DFT results

Task: estimate the BEEF-vdW result for A15 Nb3Rh.
Answer: near-Fermi-level density of states (DOS, window half-width ≈ 0.4 eV) 0.951 states/eV per atom

Q: What does r2SCAN+SOC give for Sn-site Zn (site 3 of 3) in Mg6Sn5Bi (C2/m) (substituted fraction x = 1/10)?
A: The near-Fermi-level density of states (DOS, window half-width ≈ 0.4 eV) is 0.361 states/eV per atom.

Task: estimate the vdW-DF-cx result for V2GaC MAX phase.
Answer: near-Fermi-level density of states (DOS, window half-width ≈ 0.4 eV) 0.574 states/eV per atom

Task: estimate the PBEsol result for TiPdNi2Ge2 (P4mm).
Answer: near-Fermi-level density of states (DOS, window half-width ≈ 0.4 eV) 0.918 states/eV per atom, spin polarization near the Fermi level -0.59 % and largest local magnetic moment (spin contribution) 0.034 Bohr magnetons

Task: estimate the PBEsol result for Co-site Ir (next to 12 Co) in Co7Ni (Fm-3m) (14.3% Ir doping).
Answer: near-Fermi-level density of states (DOS, window half-width ≈ 0.4 eV) 1.308 states/eV per atom, spin polarization near the Fermi level -37.07 %, total spin moment m_s of the cell 10.12 Bohr magnetons and largest local magnetic moment (spin contribution) 1.527 Bohr magnetons

Task: estimate the HSE06+D3(BJ) result for As3Se2 (C2/m).
Answer: near-Fermi-level density of states (DOS, window half-width ≈ 0.4 eV) 0.301 states/eV per atom

Task: estimate the r2SCAN+SOC result for Sc-site Zr (11-fold site) in Sc4Pt2Zn (R-3m) (substituted fraction x = 1/16).
Answer: near-Fermi-level density of states (DOS, window half-width ≈ 0.4 eV) 0.624 states/eV per atom

Task: estimate the PBEsol result for La-site Gd in LaPdSi (I41md) (25% Gd doping).
Answer: near-Fermi-level density of states (DOS, window half-width ≈ 0.4 eV) 0.711 states/eV per atom, spin polarization near the Fermi level -5.00 %, total spin moment m_s of the cell 7.079 Bohr magnetons and largest local magnetic moment (spin contribution) 7.007 Bohr magnetons